DFT results

Within r2SCAN+rVV10, Y6AgSe4 (yttrium silver selenide) (Cmcm) is found to have a volume per atom of 25.1 Å^3/atom.
C12H18N4O (P-1) was studied in r2SCAN+rVV10, where its volume per atom equals 8.2 Å^3/atom.
K2CdSbH (P21/m) was studied in r2SCAN+rVV10, where its E_form equals -0.44 eV atom⁻¹.
Within r2SCAN meta-GGA, TiTaRh (Cmcm) is found to have a Fermi-level density of states of 0.85 per eV per atom.
the Hf-Ta-Co compound Hf2TaCo (P4/mmm) was studied in r2SCAN meta-GGA, where its C_abs/V of a small sphere in water (400–700 nm) equals 15 μm²/μm³ and its C_abs/V of a small sphere in water (700–1350 nm) equals 4.3 μm²/μm³.
Li3MnU3S8 (lithium manganese uranium sulfide) (R-3m) was studied in r2SCAN meta-GGA, where its theoretical energy band gap equals 0.00 eV.
TeSe4 (Cc) was studied in r2SCAN+rVV10, where its volume per atom equals 32.2 Å^3/atom.
Within r2SCAN+rVV10, RbAuTe (rubidium gold telluride) (P63/mmc) is found to have a number of 4p electrons per rubidium atom in filled states of 6.0, a Rb 4p-band center vs. E_F (occupied states) of -11.89 eV, a number of 5d electrons per gold atom in filled states of 9.8, an Au 5d-band center vs. E_F (occupied states) of -4.36 eV, a number of 5s electrons per tellurium atom in filled states of 1.8 and a Te 5s-band center vs. E_F (occupied states) of -11.78 eV.
Ba2PtSb2 (barium platinum antimonide) (C2/m) was studied in r2SCAN+rVV10, where its Ba 5d partial density of states at the Fermi level per eV per Ba atom equals 0.21, its Pt 5d partial density of states at the Fermi level per eV per Pt atom equals 0.42, its Sb 5s partial density of states at the Fermi level per eV per Sb atom equals 0.014 and its Sb 5p partial density of states at the Fermi level per eV per Sb atom equals 0.47.
CdSe (P42/mnm) was studied in r2SCAN+rVV10 shifted to the HSE06 gap, where its theoretical absorption threshold measured from the band-gap energy equals 0.03 eV, its direct optical absorption onset E_onset at 10 μm⁻¹ equals 3.04 eV, its direct contribution to the absorption coefficient at 589 nm equals 5.0 per μm and its limiting efficiency of a 0.5-micrometre-thick solar cell based on the direct absorption spectrum equals 27.8 %.
Bi2MgO4 (C2/m) was studied in r2SCAN meta-GGA, where its average electron effective mass equals 0.48 m0.
Within r2SCAN+rVV10 shifted to the HSE06 gap, FrTlI2 (francium thallium iodide) (R-3m) is found to have a direct optical absorption onset E_onset at 1 μm⁻¹ of 4.06 eV, a theoretical absorption threshold measured from the band-gap energy of 0.41 eV, a direct optical absorption onset E_onset at 10 μm⁻¹ of 4.43 eV, a direct contribution to the absorption coefficient at 589 nm of 0.00 per μm and a limiting efficiency of a 0.5-micrometre-thick solar cell based on the direct absorption spectrum of 0.0 %.
Within r2SCAN+U, Nb2WO6 (niobium tungsten oxide) (P42/mnm) is found to have a modulus of elasticity in shear of 87.5 GPa, an elastic modulus (E) of 234 GPa, a Poisson coefficient of 0.34, a crystal density of 7.23 g/cm3, a bulk modulus of elasticity of 242 GPa and an A^U of 2.2.
Ca2Zn7Ga (P-4m2) was studied in r2SCAN meta-GGA, where its average Bader volume of Ca equals 14.5 Å^3, its average Bader volume of Zn equals 19.5 Å^3 and its average Bader volume of Ga equals 20.5 Å^3.
Ac2MnFeO6 (actinium manganese iron oxide) (Cmmm) was studied in r2SCAN+U shifted to the HSE06 gap, where its refractive index in the long-wavelength limit equals 2.27, its high-frequency dielectric constant equals 5.14, its RI at 589 nm equals 2.38, its long-wavelength Δn equals 0.057, its 589 nm birefringence equals 0.058 and its direct optical absorption onset E_onset at 1 μm⁻¹ equals 2.67 eV.
the Ti-V-Ga compound Ti3VGa2 (P-3m1) was studied in r2SCAN meta-GGA, where its bare conduction-electron plasma energy E_p equals 2.36 eV, its lowest unscreened intraband plasma energy over electric-field directions equals 2.04 eV, its energy of the lowest plasmon mode equals 17.56 eV, its solar absorptivity of the opaque material equals 46 %, its luminous transmittance of a 10 nm thick film equals 18 % and its energy width ΔE of the hyperbolic window equals 0.00 eV.
Rb2Cd5As4 (rubidium cadmium arsenide) (Cmcm) was studied in r2SCAN+rVV10, where its number of 4p electrons per rubidium atom in filled states equals 6.0, its band center ε_4p − E_VBM of occupied Rb states equals -12.00 eV, its number of 4d electrons per cadmium atom in filled states equals 10, its band center ε_4d − E_VBM of occupied Cd states equals -8.84 eV, its number of 4s electrons per arsenic atom in filled states equals 1.8 and its band center ε_4s − E_VBM of occupied As states equals -10.50 eV.
La7Ir2Te2 (Imm2) was studied in r2SCAN meta-GGA, where its resistivity × MFP, worst axis equals 112 ×10⁻¹⁶ Ω m² and its transport spin polarization equals 30 %.
Tl8PaSe6 (R-3) was studied in r2SCAN+rVV10 shifted to the HSE06 gap, where its refractive index in the long-wavelength limit equals 2.88, its high-frequency dielectric constant equals 8.31, its RI at 589 nm equals 3.11, its long-wavelength Δn equals 0.061, its 589 nm birefringence equals 0.018 and its direct optical absorption onset E_onset at 1 μm⁻¹ equals 1.60 eV.
Within r2SCAN meta-GGA, Yb2Ni3B6 (ytterbium nickel boride) (Cmmm) (remark: metallic, and in good metals electrons carry most of the heat) is found to have a bulk/shear modulus ratio of 1.32, a longitudinal wave velocity of 6.60 km/s, a S-wave velocity V_S of 4.05 km/s, an average sound velocity of 4.47 km/s, a Θ_D of 613 K and a minimum lattice thermal conductivity of 1.7 W m-1 K-1.
YNiGe3 (yttrium nickel germanide) (I4mm) was studied in r2SCAN meta-GGA, where its resistivity × MFP, worst axis equals 56.0 ×10⁻¹⁶ Ω m².
ZrFe4Si2 (zirconium iron silicide) (Pnnm) was studied in r2SCAN meta-GGA, where its number of 4d electrons per zirconium atom in filled states equals 3.2, its Zr 4d-band center vs. E_F (occupied states) equals -2.56 eV, its number of 3d electrons per iron atom in filled states equals 6.8, its Fe 3d-band center vs. E_F (occupied states) equals -2.60 eV, its number of 3p electrons per silicon atom in filled states equals 3.2 and its Si 3p-band center vs. E_F (occupied states) equals -3.92 eV.
the La-Pt-In-Ga compound LaPtInGa2 (P4/nmm) was studied in r2SCAN meta-GGA, where its elastic stiffness constant C11 equals 145 GPa, its elastic stiffness constant C12 equals 52.2 GPa, its elastic stiffness constant C13 equals 68.2 GPa, its elastic stiffness constant C33 equals 139 GPa, its elastic stiffness constant C44 equals 34.4 GPa and its elastic stiffness constant C66 equals 22.3 GPa.
Within r2SCAN meta-GGA, vanadium antimonate (Pnna) is found to have a volume per atom of 12.5 Å^3/atom.